First-principles data

We ran AM05 on Fe₂Co (No. 139) (at 16 GPa) and found that its volume is 10.3 Å³ per atom.
We ran PBEsol on ScInCdAl (No. 47) and found that its volume is 19.7 Å³ per atom.